{"formula": "amorphous InGaZnO₄ (a-InGaZnO₄)", "case": "H atom (neighbours Zn at 1.72 Å (which has 3 O), In at 1.99 Å (5 O); nearest O at 2.60 and 2.85 Å) at an O vacancy holding one H (charge 0; as H on metal; the missing O was bonded to 3 In and 1 Zn; nearest metals Zn at 1.8 Å, In at 2.2 Å, In at 2.4 Å, In at 2.4 Å and Ga at 3.7 Å)", "xc": "r2SCAN", "remark": "not checked against measurements; a learned potential made the glass; it may ionize in a larger cell; this form is never the stable one in HSE06", "isotropic ¹H HFCC [MHz]": 96, "¹H hyperfine coupling tensor principal component (smallest in magnitude) [MHz]": 91.0, "¹H hyperfine interaction along the principal axis of second-strongest coupling [MHz]": 92.0, "largest-magnitude principal value of the ¹H hyperfine tensor [MHz]": 107}